Relaxed structures from a DFT study of vanadium (V, which isn't a vacancy) on Al's site in Ga7AlAs8 (F-43m)

They can include metastable forms and reference structures, such as a clean host or a free molecule. Learned potentials proposed many of the starting structures, and made any amorphous part.

A periodic cell (Al3As32Ga28V, charge +2), relaxed in r2SCAN:
64
Lattice="0 11.3396 0 -11.3396 0 0 0 0 11.3396" pbc="T T T"
Al -0.001 5.671 0
Al -5.666 11.335 -0.001
As -7.085 1.425 1.414
As -1.413 1.416 1.412
As -9.912 4.249 1.414
As -4.25 4.253 1.4
As -7.083 7.086 1.401
As -1.426 7.092 1.425
As -9.92 9.924 1.412
As -4.244 9.91 1.424
Ga -8.505 0.009 2.818
Ga -11.329 2.831 2.818
Ga -5.624 2.819 2.811
Ga -2.814 5.632 2.814
Ga -8.517 5.708 2.811
Ga -11.337 8.513 2.822
Ga -5.704 8.522 2.813
Ga -2.823 11.337 2.822
As -9.92 1.416 4.246
As -4.25 1.404 4.249
As -1.4 4.253 4.249
As -9.932 7.084 4.249
As -7.084 9.936 4.248
As -1.425 9.91 4.244
As -7.057 4.278 4.258
As -4.342 6.993 4.342
Ga -2.812 2.819 5.623
Ga -8.517 8.523 5.623
Ga -5.668 0.003 5.667
Ga -8.518 2.818 5.691
V -5.701 5.634 5.699
Ga -11.333 5.668 5.668
Ga -2.814 8.523 5.704
Al 0 11.335 5.665
As -7.084 1.407 7.083
As -1.416 1.425 7.085
As -9.928 4.252 7.083
As -4.26 4.28 7.055
As -7.055 7.076 7.055
As -1.4 7.087 7.082
As -9.911 9.918 7.086
As -4.25 9.937 7.083
Ga -8.506 0.003 8.505
Ga -2.819 0.008 8.505
Ga -11.333 2.831 8.504
Ga -5.691 2.818 8.517
Ga -8.518 5.645 8.517
Ga -2.811 5.71 8.516
Ga -11.329 8.517 8.505
Ga -5.624 8.524 8.517
As -9.923 1.414 9.921
As -4.246 1.417 9.919
As -1.416 4.249 9.911
As -7.083 4.253 9.928
As -9.92 7.09 9.919
As -4.25 7.084 9.931
As -7.087 9.919 9.91
As -1.412 9.924 9.92
Ga -11.336 0 11.336
Ga -8.505 2.831 11.332
Ga -2.82 2.831 11.329
Ga -5.669 5.668 11.333
Ga -8.505 8.516 11.328
Ga -2.823 8.513 11.336

A periodic cell (Al3As32Ga28V, atomic moments summing to 1.8 μB), relaxed in r2SCAN:
64
Lattice="0 11.3396 0 -11.3396 0 0 0 0 11.3396" pbc="T T T"
Al -0.003 5.67 0.003
Al -5.663 11.332 0.003
As -7.086 1.415 1.406
As -1.412 1.416 1.413
As -9.922 4.248 1.408
As -4.246 4.255 1.409
As -7.082 7.091 1.412
As -1.415 7.088 1.412
As -9.919 9.922 1.412
As -4.246 9.921 1.414
Ga -8.502 0.004 2.828
Ga -11.333 2.834 2.83
Ga -5.659 2.827 2.82
Ga -8.509 5.676 2.821
Ga -2.831 5.675 2.831
Ga -5.66 8.506 2.833
Ga 0 8.508 2.826
Ga -2.828 11.337 2.827
As -9.928 1.407 4.25
As -4.247 1.412 4.248
As -7.096 4.239 4.228
As -1.409 4.253 4.245
As -9.924 7.09 4.247
As -7.085 9.926 4.245
As -1.415 9.92 4.245
As -4.264 7.071 4.263
Ga -8.512 2.825 5.659
Ga -2.82 2.828 5.66
V -5.692 5.64 5.688
Ga -11.336 5.671 5.667
Ga -8.508 8.514 5.661
Ga -2.833 8.504 5.658
Ga -5.665 11.338 5.666
Al -0.004 11.332 5.662
As -7.084 1.416 7.081
As -1.406 1.413 7.086
As -4.231 4.24 7.094
As -9.919 4.253 7.083
As -7.093 7.102 7.093
As -1.411 7.093 7.082
As -9.923 9.93 7.085
As -4.244 9.924 7.084
Ga -8.499 0.003 8.499
Ga -2.831 0.005 8.502
Ga -11.333 2.837 8.5
Ga -5.661 2.824 8.51
Ga -8.511 5.676 8.511
Ga -2.821 5.676 8.506
Ga -11.331 8.506 8.501
Ga -5.661 8.514 8.507
As -9.921 1.415 9.918
As -4.251 1.408 9.929
As -1.41 4.25 9.922
As -7.083 4.252 9.918
As -9.929 7.085 9.929
As -4.245 7.09 9.922
As -7.086 9.928 9.922
As -1.412 9.923 9.916
Ga -11.336 -0.001 11.335
Ga -8.502 2.835 11.33
Ga -2.83 2.834 11.334
Ga -5.667 5.671 11.335
Ga -8.501 8.505 11.332
Ga -2.827 8.509 11.338

A periodic cell (Al3As32Ga28V, charge -2), relaxed in r2SCAN with forces of up to 0.15 eV/Å left:
64
Lattice="0 11.3396 0 -11.3396 0 0 0 0 11.3396" pbc="T T T"
Ga -5.666 5.673 0.003
As -7.08 1.409 1.396
As -1.415 1.421 1.416
As -4.253 4.246 1.422
As -9.927 4.255 1.396
As -7.092 7.085 1.425
As -1.404 7.085 1.403
As -9.915 9.92 1.416
As -4.25 9.933 1.403
Ga -8.492 0.003 2.834
Ga -2.836 -0.001 2.835
Ga -11.333 2.844 2.835
Ga -2.837 5.687 2.837
Ga -11.338 8.5 2.834
Ga -5.649 8.502 2.837
Ga -5.705 2.834 2.856
Ga -8.502 5.63 2.856
As -9.92 1.416 4.246
As -4.247 1.411 4.248
As -9.925 7.088 4.245
As -1.403 9.933 4.249
As -1.423 4.244 4.253
As -7.042 4.294 4.294
As -4.262 7.075 4.26
As -7.095 9.912 4.253
Ga -8.488 2.85 5.639
Ga -2.837 8.501 5.646
Al -11.33 0.004 5.664
Ga -2.857 2.834 5.707
V -5.662 5.672 5.658
Ga -0.004 5.673 5.666
Ga -8.501 8.472 5.707
Ga -5.665 11.33 5.665
As -4.297 4.294 7.04
As -7.041 7.031 7.04
As -7.083 1.416 7.081
As -1.395 1.408 7.081
As -9.921 4.253 7.082
As -1.425 7.086 7.091
As -9.925 9.939 7.079
As -4.252 9.911 7.094
Ga -8.498 0.003 8.498
Ga -2.836 0.004 8.492
Ga -11.333 2.838 8.499
Ga -5.643 2.848 8.486
Ga -2.857 5.63 8.499
Ga -8.489 5.694 8.488
Ga -11.331 8.502 8.491
Ga -5.707 8.473 8.499
As -9.921 1.414 9.919
As -4.248 1.418 9.92
As -7.083 4.252 9.921
As -1.398 4.256 9.927
As -9.92 7.09 9.921
As -4.244 7.088 9.924
As -7.079 9.937 9.925
As -1.416 9.919 9.913
Al -5.665 0.004 11.33
Ga -8.5 2.836 11.331
Ga -2.834 2.844 11.334
Al -11.331 5.671 11.331
Ga -8.492 8.502 11.333
Ga -2.835 8.501 11.337
Ga -11.338 11.337 11.337

A periodic cell (Al3As32Ga28V, charge -2, atomic moments summing to 1.8 μB), relaxed in r2SCAN:
64
Lattice="0 11.3396 0 -11.3396 0 0 0 0 11.3396" pbc="T T T"
Ga -8.502 2.833 0.002
Ga -2.843 2.829 0.003
Ga -5.673 5.663 0
Ga -8.508 8.494 0.003
Ga -0.002 11.335 0.001
As -7.085 1.406 1.411
As -1.412 1.423 1.411
As -9.929 4.251 1.411
As -4.25 4.252 1.419
As -7.084 7.085 1.419
As -1.395 7.093 1.396
As -9.913 9.925 1.411
As -4.244 9.94 1.396
Ga -2.831 0.001 2.831
Ga -5.692 2.839 2.849
Ga -0.005 2.828 2.842
Ga -8.496 5.643 2.849
Ga -2.815 5.679 2.813
Ga -11.335 8.505 2.831
Ga -5.658 8.522 2.813
Ga -8.509 11.332 2.843
As -9.932 1.405 4.246
As -4.248 1.416 4.246
As -1.421 4.252 4.249
As -9.92 7.087 4.246
As -4.168 7.169 4.166
As -7.084 9.915 4.25
As -1.396 9.94 4.244
As -7.084 4.251 4.293
V -5.595 5.738 5.596
Al -11.334 -0.001 5.663
Ga -8.512 2.825 5.656
Ga -2.851 2.839 5.691
Ga -0.001 5.662 5.672
Ga -8.495 8.482 5.69
Ga -2.814 8.522 5.658
Ga -5.674 11.337 5.672
As -7.087 1.421 7.087
As -1.411 1.407 7.085
As -9.916 4.25 7.086
As -4.294 4.25 7.085
As -7.084 7.039 7.084
As -1.42 7.085 7.083
As -9.927 9.922 7.085
As -4.252 9.917 7.083
Ga -5.657 2.824 8.512
Ga -0.001 2.832 8.502
Ga -2.85 5.643 8.496
Ga -8.513 5.679 8.512
Ga -5.691 8.483 8.495
Ga -0.005 8.493 8.507
Ga -8.503 11.335 8.502
Ga -2.843 11.331 8.507
As -9.919 1.416 9.92
As -4.247 1.404 9.93
As -7.087 4.249 9.916
As -1.411 4.25 9.927
As -9.931 7.09 9.93
As -4.247 7.088 9.92
As -7.085 9.923 9.926
As -1.412 9.925 9.913
Al -5.663 -0.001 11.333
Al -11.336 5.673 11.334
Ga -2.832 8.505 11.336

A periodic cell (Al3As32Ga28V, charge -4), relaxed in r2SCAN:
64
Lattice="0 11.3396 0 -11.3396 0 0 0 0 11.3396" pbc="T T T"
Ga -8.501 2.834 0
Ga -2.838 2.833 0.009
Ga -5.668 5.667 0.003
Ga -8.503 8.499 0.01
Ga -2.842 8.493 0.005
As -7.076 1.402 1.395
As -1.418 1.414 1.417
As -4.259 4.238 1.426
As -9.933 4.259 1.396
As -7.097 7.078 1.426
As -1.396 7.078 1.397
As -9.922 9.918 1.417
As -4.256 9.939 1.396
Ga -0.011 2.833 2.837
Ga -2.829 5.66 2.826
Ga -5.674 8.508 2.827
Ga -0.004 8.495 2.841
Ga -8.503 11.326 2.836
Ga -2.842 11.332 2.842
Ga -5.733 2.842 2.889
Ga -8.494 5.605 2.889
As -9.916 1.42 4.223
As -4.244 1.414 4.244
As -9.923 7.092 4.244
As -4.184 7.151 4.181
As -1.428 4.238 4.258
As -7.097 9.909 4.257
As -1.396 9.94 4.257
As -7.009 4.327 4.371
Ga -8.488 2.847 5.636
V -5.575 5.76 5.576
Al -11.32 0.014 5.657
Ga -2.889 2.841 5.732
Ga -0.004 5.666 5.667
Ga -8.493 8.447 5.731
Ga -2.828 8.509 5.672
Ga -5.669 11.332 5.666
As -4.371 4.327 7.009
As -7.009 6.964 7.009
As -7.082 1.422 7.082
As -1.395 1.402 7.077
As -9.914 4.253 7.082
As -1.426 7.078 7.093
As -9.933 9.94 7.078
As -4.258 9.911 7.095
Ga -5.637 2.847 8.488
Ga 0 2.834 8.501
Ga -2.888 5.607 8.492
Ga -8.489 5.698 8.489
Ga -5.73 8.447 8.491
Ga -0.011 8.498 8.502
Ga -8.502 11.337 8.502
Ga -2.837 11.325 8.502
As -9.916 1.421 9.916
As -4.224 1.419 9.915
As -7.083 4.253 9.914
As -1.397 4.259 9.932
As -9.916 7.113 9.915
As -4.244 7.093 9.923
As -7.077 9.939 9.931
As -1.418 9.918 9.921
Al -5.657 0.013 11.319
Al -11.321 5.678 11.32
Ga -11.338 11.338 11.338

A periodic cell (Al3As32Ga28V, charge -4, atomic moments summing to 2.9 μB), relaxed in r2SCAN:
64
Lattice="0 11.3396 0 -11.3396 0 0 0 0 11.3396" pbc="T T T"
Ga -8.511 2.825 -0.001
Ga -2.837 2.833 0.002
Al -11.331 5.68 0.001
Ga -8.505 8.499 0.005
Al -5.654 11.337 0.002
Ga -0.012 11.326 0.006
As -7.087 1.393 1.398
As -1.41 1.429 1.406
As -9.937 4.249 1.408
As -4.242 4.26 1.411
As -7.075 7.092 1.411
As -1.391 7.096 1.4
As -9.908 9.929 1.406
As -4.239 9.935 1.407
Ga -2.835 0.008 2.841
Ga -5.703 2.831 2.818
Ga -8.493 5.627 2.83
Ga -2.837 5.698 2.829
Ga -11.323 8.501 2.839
Ga -5.64 8.495 2.836
Ga -8.506 11.32 2.847
Ga -0.02 2.83 2.85
As -9.933 1.402 4.239
As -4.255 1.434 4.242
As -7.093 4.218 4.228
As -9.899 7.081 4.245
As -4.211 7.116 4.226
As -1.382 9.951 4.238
As -1.433 4.258 4.253
As -7.077 9.909 4.252
Ga -8.502 2.832 5.637
V -5.673 5.688 5.61
Ga -2.829 8.511 5.628
Al -11.328 0.001 5.66
Ga -2.88 2.852 5.717
Ga -0.008 5.658 5.678
Ga -8.477 8.458 5.719
Ga -5.678 11.332 5.679
As -7.082 1.438 7.078
As -1.406 1.412 7.076
As -9.896 4.258 7.074
As -4.293 4.284 7.098
As -7.05 7.061 7.125
As -1.426 7.093 7.075
As -9.921 9.92 7.078
As -4.24 9.918 7.075
Ga -8.505 0.004 8.5
Ga -11.331 2.837 8.496
Ga -5.648 2.834 8.507
Ga -2.846 5.633 8.502
Ga -8.502 5.687 8.509
Ga -5.698 8.509 8.509
Ga -0.012 8.49 8.505
Ga -2.842 11.33 8.504
As -9.925 1.418 9.908
As -4.244 1.406 9.931
As -7.086 4.249 9.909
As -1.388 4.255 9.931
As -9.93 7.095 9.931
As -4.246 7.094 9.906
As -1.411 9.927 9.908
As -7.085 9.95 9.935
Ga -5.677 5.657 11.337
Ga -2.837 8.496 11.336

A periodic cell (Al3As32Ga28V, charge -3, atomic moments summing to 3.5 μB), relaxed in r2SCAN:
64
Lattice="0 11.3396 0 -11.3396 0 0 0 0 11.3396" pbc="T T T"
Al -5.659 0.004 0.004
Ga -2.833 2.832 0
Al -0.004 5.682 0.008
Ga -0.006 11.328 0.004
As -7.083 1.407 1.413
As -1.411 1.424 1.41
As -9.941 4.244 1.39
As -4.247 4.256 1.412
As -7.084 7.093 1.412
As -1.41 7.096 1.413
As -9.913 9.922 1.412
As -4.24 9.943 1.399
Ga -2.832 0.009 2.834
Ga -5.702 2.846 2.839
Ga -0.007 2.834 2.837
Ga -8.511 5.638 2.811
Ga -2.846 5.7 2.839
Ga -11.33 8.5 2.84
Ga -5.632 8.499 2.823
Ga -8.502 11.326 2.844
As -9.937 1.4 4.24
As -4.252 1.425 4.248
As -7.131 4.248 4.225
As -9.906 7.08 4.246
As -4.232 7.122 4.239
As -1.389 9.95 4.24
As -1.423 4.259 4.25
As -7.078 9.904 4.251
Ga -8.504 2.834 5.634
V -5.645 5.639 5.62
Ga -2.821 8.507 5.629
Al -11.338 0.006 5.662
Ga -2.861 2.855 5.708
Ga 0 5.663 5.68
Ga -8.487 8.473 5.712
Ga -5.677 11.331 5.679
As -7.083 1.438 7.082
As -1.418 1.413 7.078
As -9.898 4.253 7.082
As -4.25 4.276 7.131
As -7.051 7.052 7.08
As -1.42 7.092 7.083
As -9.927 9.933 7.08
As -4.248 9.905 7.079
Ga -8.5 0.008 8.496
Ga -11.33 2.831 8.496
Ga -5.637 2.837 8.503
Ga -2.815 5.636 8.517
Ga -8.495 5.703 8.496
Ga -5.708 8.491 8.501
Ga -0.001 8.497 8.502
Ga -2.844 11.329 8.501
As -9.919 1.41 9.914
As -4.244 1.4 9.935
As -1.379 4.243 9.941
As -7.085 4.252 9.901
As -9.935 7.087 9.933
As -4.249 7.082 9.905
As -7.086 9.949 9.933
As -1.415 9.921 9.913
Ga -8.501 2.83 11.332
Ga -5.678 5.662 11.337
Ga -8.504 8.501 11.336
Ga -2.843 8.496 11.332

A periodic cell (Al3As32Ga28V, charge -3, atomic moments summing to 2.4 μB), relaxed in r2SCAN:
64
Lattice="0 11.3396 0 -11.3396 0 0 0 0 11.3396" pbc="T T T"
Ga -8.507 2.83 0.003
Ga -2.846 2.826 0.009
Ga -5.677 5.66 0.001
Ga -8.509 8.491 0.008
Ga -0.007 11.328 0.006
As -7.084 1.407 1.413
As -1.408 1.425 1.407
As -9.929 4.252 1.414
As -4.248 4.259 1.415
As -7.078 7.089 1.415
As -1.391 7.093 1.392
As -9.91 9.928 1.408
As -4.242 9.944 1.393
Ga -2.835 0.003 2.834
Ga -5.692 2.84 2.849
Ga -0.011 2.826 2.846
Ga -8.494 5.642 2.849
Ga -2.814 5.677 2.814
Ga -11.334 8.502 2.834
Ga -5.659 8.521 2.814
Ga -8.51 11.326 2.846
As -9.929 1.408 4.245
As -4.247 1.421 4.247
As -1.416 4.259 4.248
As -9.914 7.089 4.244
As -4.167 7.168 4.165
As -7.079 9.918 4.247
As -1.392 9.944 4.241
As -7.087 4.247 4.29
V -5.599 5.734 5.596
Al -11.333 0.002 5.662
Ga -8.516 2.821 5.663
Ga -2.852 2.84 5.692
Ga -0.003 5.66 5.677
Ga -8.495 8.481 5.692
Ga -2.815 8.522 5.657
Ga -5.678 11.332 5.677
As -7.085 1.422 7.084
As -1.413 1.407 7.083
As -4.293 4.248 7.087
As -9.914 4.252 7.084
As -7.086 7.04 7.087
As -1.415 7.09 7.078
As -9.927 9.921 7.082
As -4.247 9.92 7.078
Ga -5.665 2.821 8.515
Ga -0.004 2.83 8.505
Ga -2.851 5.644 8.493
Ga -8.517 5.672 8.516
Ga -5.691 8.482 8.493
Ga -0.009 8.49 8.51
Ga -8.506 11.332 8.505
Ga -2.847 11.327 8.51
As -9.919 1.417 9.918
As -4.247 1.408 9.928
As -7.086 4.252 9.915
As -1.414 4.253 9.926
As -9.929 7.09 9.929
As -4.244 7.09 9.914
As -7.082 9.921 9.925
As -1.409 9.928 9.909
Al -5.663 0.001 11.332
Al -11.334 5.672 11.332
Ga -2.834 8.502 11.335

A periodic cell (Al3As32Ga28V, charge -1, atomic moments summing to 2.4 μB), relaxed in r2SCAN:
64
Lattice="0 11.3396 0 -11.3396 0 0 0 0 11.3396" pbc="T T T"
Ga -2.836 2.831 -0.001
Al -0.001 5.671 0
Al -5.664 11.334 0
As -7.087 1.409 1.409
As -1.415 1.415 1.415
As -9.927 4.248 1.409
As -4.253 4.25 1.42
As -7.086 7.084 1.421
As -1.4 7.095 1.399
As -9.921 9.921 1.414
As -4.24 9.936 1.4
Ga -2.835 0.004 2.834
Ga -11.338 2.832 2.836
Ga -5.691 2.84 2.843
Ga -8.495 5.645 2.843
Ga -2.813 5.683 2.812
Ga -11.332 8.501 2.833
Ga -5.652 8.523 2.813
Ga -8.504 11.337 2.835
As -9.937 1.398 4.247
As -4.183 7.153 4.18
As -1.401 9.935 4.239
As -4.253 1.419 4.254
As -7.089 4.247 4.282
As -1.421 4.249 4.252
As -9.918 7.082 4.252
As -7.088 9.915 4.252
Ga -8.511 2.826 5.646
V -5.613 5.721 5.612
Ga -2.815 8.522 5.65
Ga -5.671 -0.001 5.671
Ga -2.844 2.841 5.691
Ga -11.337 5.665 5.671
Ga -8.495 8.49 5.69
Al 0 11.335 5.663
As -7.089 1.422 7.087
As -1.409 1.407 7.086
As -9.914 4.248 7.088
As -4.284 4.246 7.089
As -7.089 7.05 7.088
As -1.422 7.085 7.085
As -9.927 9.926 7.085
As -4.251 9.915 7.087
Ga -11.338 2.838 8.498
Ga -5.647 2.825 8.51
Ga -2.843 5.645 8.494
Ga -8.511 5.689 8.511
Ga -11.338 8.499 8.504
Ga -5.69 8.49 8.494
Ga -8.499 11.337 8.498
Ga -2.837 11.338 8.505
As -9.919 1.418 9.916
As -4.249 1.399 9.938
As -7.088 4.247 9.914
As -1.41 4.249 9.927
As -9.938 7.088 9.938
As -4.252 7.083 9.916
As -7.086 9.925 9.926
As -1.415 9.921 9.919
Ga -11.335 0.001 11.334
Ga -8.499 2.837 11.336
Ga -5.671 5.666 11.335
Ga -8.504 8.499 11.338
Ga -2.834 8.502 11.331

A periodic cell (Al3As32Ga28V, charge +1, atomic moments summing to 1.1 μB), relaxed in r2SCAN with forces of up to 0.11 eV/Å left:
64
Lattice="0 11.3396 0 -11.3396 0 0 0 0 11.3396" pbc="T T T"
Al -0.005 5.672 0.003
As -7.085 1.421 1.413
As -1.415 1.415 1.408
As -9.924 4.248 1.41
As -4.247 4.248 1.402
As -7.079 7.089 1.409
As -1.42 7.091 1.418
As -9.917 9.925 1.412
As -4.241 9.912 1.423
Ga -8.501 0.005 2.825
Ga -2.828 0.004 2.827
Ga -11.335 2.831 2.824
Ga -5.649 2.832 2.822
Ga -8.512 5.684 2.813
Ga -2.828 5.657 2.817
Ga -5.673 8.507 2.831
Ga 0.001 8.512 2.823
As -9.93 1.406 4.245
As -4.252 1.412 4.25
As -1.409 4.252 4.247
As -9.921 7.086 4.248
As -7.08 9.928 4.247
As -1.421 9.916 4.243
As -7.096 4.258 4.254
As -4.269 7.025 4.306
Ga -2.814 2.82 5.646
Ga -8.511 8.52 5.649
Ga -5.668 0.003 5.668
Ga -8.519 2.815 5.672
V -5.698 5.638 5.693
Ga -11.337 5.673 5.663
Ga -2.829 8.519 5.679
Al -0.004 11.332 5.663
As -7.084 1.413 7.087
As -1.404 1.42 7.085
As -9.92 4.255 7.08
As -4.22 4.27 7.067
As -7.094 7.076 7.076
As -1.41 7.088 7.083
As -9.922 9.924 7.086
As -4.248 9.933 7.087
Ga -8.504 0.002 8.501
Ga -2.824 0.009 8.498
Ga -11.327 2.835 8.501
Ga -5.668 2.833 8.501
Ga -8.52 5.665 8.521
Ga -2.813 5.687 8.516
Ga -11.335 8.513 8.504
Ga -5.648 8.512 8.504
As -9.917 1.414 9.921
As -4.245 1.416 9.919
As -7.083 4.249 9.921
As -1.405 4.249 9.917
As -9.93 7.09 9.929
As -4.251 7.084 9.924
As -7.085 9.919 9.914
As -1.415 9.928 9.919
Ga -11.334 0.001 11.335
Ga -8.504 2.836 11.333
Ga -2.824 2.836 11.327
Ga -5.668 5.667 11.334
Ga -8.501 8.511 11.332
Ga -2.827 8.509 11.332
Al -5.664 11.336 11.338

A periodic cell (Al7As64Ga56V, charge +1, atomic moments summing to 1.2 μB), relaxed in r2SCAN:
128
Lattice="-11.3396 0 11.3396 0 11.3396 11.3396 -11.3396 11.3396 0" pbc="T T T"
As -1.42 1.415 1.42
As -4.252 4.252 1.416
As -7.088 7.092 1.415
As -9.924 9.923 1.418
Ga -2.836 5.666 2.835
Ga -8.505 11.338 2.833
Ga -11.336 14.169 2.832
As -4.25 1.417 4.249
As -1.416 4.252 4.25
As -9.923 7.092 4.248
As -7.083 4.258 4.255
As -4.251 7.091 4.251
As -12.748 9.932 4.261
As -7.087 9.926 4.25
As -9.92 12.759 4.252
Ga -8.5 2.831 5.668
Ga -2.837 2.832 5.671
Ga -11.336 5.665 5.669
Al -5.67 5.674 5.668
Ga -0.002 5.666 5.67
Ga -14.17 8.508 5.669
Ga -8.504 8.501 5.67
Ga -2.834 8.502 5.669
Al -11.336 11.346 5.675
Ga -5.668 11.337 5.669
Ga -8.504 14.168 5.674
As -7.086 1.415 7.089
As -9.921 4.252 7.089
As -4.256 4.259 7.083
As -12.759 7.085 7.086
As -7.087 7.09 7.087
As -1.417 7.092 7.091
As -15.593 9.925 7.09
As -9.926 9.922 7.083
As -4.252 9.925 7.089
As -12.759 12.761 7.088
As -7.086 12.751 7.093
As -9.926 15.594 7.087
Ga -8.501 5.666 8.504
Ga -17.014 8.505 8.51
Ga -11.338 8.497 8.502
Ga -5.67 8.501 8.507
Ga -14.174 11.338 8.505
Ga -8.507 11.328 8.505
Ga -2.833 11.338 8.507
Ga -17.006 14.171 8.503
Ga -11.341 14.171 8.506
Ga -14.176 17.002 8.506
Ga -8.508 17.005 8.511
Ga -11.336 19.845 8.507
As -9.921 1.418 9.923
As -12.753 4.254 9.926
As -7.086 4.252 9.925
As -15.589 7.091 9.924
As -9.921 7.086 9.919
As -4.25 7.091 9.926
As -18.423 9.929 9.929
As -12.756 9.923 9.921
As -7.083 9.925 9.925
As -1.42 9.923 9.925
As -15.593 12.758 9.921
As -9.92 12.757 9.923
As -4.252 12.762 9.918
As -12.755 15.595 9.923
As -7.086 15.588 9.926
As -9.923 18.428 9.924
Al -11.34 5.671 11.338
Ga -14.172 8.501 11.345
Ga -8.504 8.499 11.335
Al -17.009 11.343 11.341
Ga -11.338 11.336 11.34
Al -5.671 11.346 11.335
Ga -19.845 14.17 11.345
Ga -14.172 14.17 11.335
Ga -8.507 14.172 11.345
Ga -2.833 14.169 11.336
Ga -17.008 17.005 11.343
Al -11.337 17.006 11.336
Ga -5.669 17.005 11.339
Ga -14.175 19.842 11.348
Ga -11.34 22.676 11.341
As -4.261 9.932 12.748
As -9.928 4.256 12.752
As -12.756 7.086 12.76
As -7.087 7.091 12.759
As -15.595 9.926 12.753
As -9.919 9.924 12.757
As -18.426 12.759 12.758
As -12.755 12.758 12.757
As -7.087 12.758 12.758
As -15.592 15.588 12.755
As -9.926 15.596 12.757
As -12.751 18.422 12.751
Ga -17.007 8.502 14.172
Ga -11.339 8.5 14.175
Ga -14.17 11.328 14.172
Ga -8.504 11.338 14.177
Ga -17.014 14.172 14.177
Ga -11.338 14.173 14.177
Ga -5.671 14.171 14.176
Ga -19.846 16.994 14.172
Ga -14.171 17.008 14.169
Ga -8.504 17.002 14.173
Ga -17.001 19.844 14.171
Ga -11.346 19.843 14.174
Ga -14.176 22.666 14.175
As -9.921 7.087 15.591
As -12.752 9.923 15.596
As -7.085 9.922 15.589
As -15.59 12.752 15.585
As -9.92 12.761 15.593
As -18.429 15.59 15.598
As -12.757 15.595 15.594
As -15.573 18.439 15.579
Ga -8.51 8.507 17.013
Al -11.342 11.344 17.007
Ga -14.176 14.169 17.01
V -17.01 17.038 17.004
Ga -17.008 22.674 17.008
As -9.93 9.931 18.422
As -12.758 12.759 18.427
As -15.594 15.596 18.419
As -18.441 18.436 18.44
Ga -17.004 14.175 19.839
Ga -11.342 14.169 19.847
Ga -14.174 16.995 19.847
Ga -19.844 22.67 19.845
Ga -19.845 19.845 22.677

A periodic cell (Al7As64Ga56V, atomic moments summing to 1.8 μB), relaxed in r2SCAN:
128
Lattice="-11.3396 0 11.3396 0 11.3396 11.3396 -11.3396 11.3396 0" pbc="T T T"
Ga -2.835 2.834 0.001
Ga -5.671 5.671 0.001
As -1.417 1.414 1.418
As -4.254 4.252 1.419
As -7.089 7.087 1.419
As -9.924 9.92 1.42
Ga -5.672 2.834 2.836
Ga -0.001 2.834 2.836
Ga -2.836 5.672 2.836
Ga -14.176 11.337 2.837
Ga -8.505 11.339 2.835
As -4.253 1.417 4.253
As -7.086 4.255 4.254
As -1.419 4.252 4.254
As -9.922 7.088 4.252
As -4.255 7.086 4.255
As -12.749 9.93 4.253
As -7.088 9.92 4.252
As -9.923 12.756 4.252
Ga -5.669 -0.001 5.67
Ga -8.503 2.835 5.668
Ga -2.836 2.834 5.673
Ga -11.339 5.671 5.669
Al -5.67 5.67 5.67
Ga -0.001 5.67 5.671
Ga -14.17 8.509 5.664
Ga -8.506 8.504 5.672
Al -11.336 11.342 5.672
Ga -5.67 11.337 5.67
Ga -8.508 14.172 5.67
As -7.087 1.416 7.087
As -9.922 4.253 7.086
As -4.254 4.255 7.086
As -12.755 7.09 7.085
As -7.085 7.086 7.084
As -1.417 7.087 7.089
As -15.592 9.92 7.088
As -9.924 9.923 7.086
As -4.252 9.919 7.088
As -12.756 12.755 7.085
As -7.091 12.751 7.088
As -9.925 15.592 7.091
Ga -8.505 -0.001 8.505
Ga -11.34 2.834 8.504
Ga -5.667 2.835 8.503
Ga -14.168 5.671 8.511
Ga -8.503 5.672 8.504
Ga -17.015 8.511 8.512
Ga -11.336 8.504 8.506
Ga -5.672 8.503 8.506
Ga -14.177 11.343 8.504
Ga -8.508 11.335 8.508
Ga -2.835 11.34 8.505
Ga -11.344 14.173 8.506
Ga -5.672 14.171 8.507
Ga -14.175 17.007 8.505
Ga -8.507 17.013 8.508
Ga -11.339 19.844 8.506
As -9.925 1.416 9.924
As -12.754 4.249 9.926
As -7.087 4.252 9.922
As -15.593 7.09 9.926
As -9.924 7.083 9.924
As -4.251 7.087 9.923
As -18.429 9.929 9.93
As -12.758 9.923 9.92
As -7.086 9.922 9.924
As -1.419 9.921 9.923
As -15.597 12.755 9.925
As -9.925 12.757 9.924
As -4.252 12.757 9.923
As -12.757 15.594 9.925
As -7.091 15.592 9.926
As -9.926 18.426 9.926
Ga -8.504 2.834 11.339
Al -11.34 5.67 11.34
Ga -5.669 5.671 11.339
Ga -14.173 8.506 11.343
Ga -8.505 8.503 11.338
Al -17.009 11.341 11.344
Ga -11.339 11.337 11.34
Al -5.673 11.342 11.336
Ga -14.175 14.174 11.337
Ga -8.506 14.173 11.344
Al -11.339 17.007 11.339
Ga -14.175 19.842 11.343
Ga -8.505 19.843 11.339
Ga -11.34 22.676 11.34
As -4.253 9.931 12.749
As -9.927 4.249 12.753
As -12.756 7.084 12.755
As -7.085 7.089 12.757
As -15.593 9.923 12.756
As -9.92 9.922 12.758
As -18.428 12.756 12.756
As -12.755 12.758 12.755
As -7.085 12.755 12.756
As -15.59 15.594 12.757
As -9.924 15.593 12.756
As -12.752 18.424 12.752
Ga -8.513 5.67 14.169
Ga -17.007 8.504 14.174
Ga -11.343 8.505 14.173
Ga -5.664 8.511 14.169
Ga -14.171 11.336 14.171
Ga -8.504 11.343 14.176
Ga -17.009 14.17 14.172
Ga -11.336 14.173 14.175
Ga -14.172 17.014 14.173
Ga -8.506 17.007 14.175
Ga -11.343 19.842 14.176
As -9.927 7.09 15.593
As -12.756 9.923 15.594
As -7.088 9.922 15.593
As -15.591 12.75 15.59
As -9.925 12.755 15.597
As -18.435 15.588 15.583
As -12.756 15.593 15.59
As -15.595 18.428 15.593
Ga -14.173 8.504 17.007
Ga -8.512 8.511 17.015
Al -11.344 11.341 17.009
Ga -14.172 14.171 17.008
V -17.012 17.001 17.013
As -9.93 9.93 18.429
As -12.756 12.756 18.427
As -15.583 15.587 18.436
As -18.429 18.433 18.428
